## AlN(10-10), with one OH on each top Al and one H on each top N, band of the Al-O stretch of OH bonded to Al (2 modes per cell) at the reacting site after the step O-H* + MoO2Cl2 → O-MoO2Cl* + HCl, 0.9 nm² cell
rev-vdW-DF2 results
remark: not checked against measurements; the product may have lower forms
infrared intensity per cell for polarization perpendicular to the surface: 52 km/mol

## CHOH adsorbed on the Mo(110) surface precovered with 2.9 × 10^14 (CH3)3CN/cm², surface cell area 1.75 nm²
RPBE//rev-vdW-DF2 results
remark: the same calculation in rev-vdW-DF2 missed its lab check on clean surfaces
formation energy referenced to gas-phase CH4, H2O and H2: 2.20 eV